crystal; space group; system; theory; result
TiSi3O8; R3m, no. 160; -; LDA; volume 18.2 Å3/atom
Sn2Cu5Ag; Pm, no. 6; +2.4% uniaxial strain along [001], other dimensions held; SevenNet-0 (machine-learned potential); "energy relative to the unstrained structure 3.190 meV per atom; σ_uniaxial (tensile > 0) 2.668 GPa"
W2GaCuO8; P2, no. 3; -; PBEsol; "polycrystalline shear modulus in the Voigt-Reuss-Hill approximation 65.29 GPa; Young's modulus (Voigt–Reuss–Hill average) 174.1 GPa"
ordered Sc0.25Ga0.5Al0.25N; P3m1, no. 156; +1.2% biaxial strain in the (0001) plane; PET-OMat-S (machine-learned potential); "energy relative to the unstrained structure 3.601 meV per atom; average of the two in-plane principal stresses (tension taken as positive) 3.818 GPa"